[DFT-r2SCAN] Ho3Pt2Ga9 (Immm) (remark: metallic, and in good metals electrons carry most of the heat): bulk over shear modulus = 1.69, longitudinal sound speed = 4.27 km/s, transverse sound speed = 2.46 km/s, mean sound speed = 2.73 km/s, Debye temperature = 310 K, minimum lattice thermal conductivity = 0.74 W/(m K)